Simulation summary

Np2Zr2O5Se2 (space group #139) by DFT-r2SCAN -> hull distance 21 meV atom⁻¹, cohesive energy 6.74 eV per atom, density ρ 7.39 g/cc, DFT+SOC formation energy -3.124 eV per atom